ScAsS3 [Cmc2_1] by HSE06 → computed electronic band gap 1.62 eV
Cu6Mn13Al5Te24 [C222] by r2SCAN+rVV10 → computed electronic band gap 0.00 eV
PbGe5O12 [P-31m] by HSE06 → computed electronic band gap 2.11 eV
BeZn8As6 [P2_1] by HSE06 → computed electronic band gap 0.67 eV
Ti2Ni-type Hf2Ni by r²SCAN → computed electronic band gap 0.00 eV [observed: Hf2Ni (C16, I4/mcm): band gap 0 eV (a metal, no gap)]
beta-hafnium molybdate by HSE06 → computed electronic band gap 4.38 eV
BiTeF [R-3m] by HSE06 → computed electronic band gap 0.83 eV
MgRhB [Fddd] by r²SCAN → computed electronic band gap 0.00 eV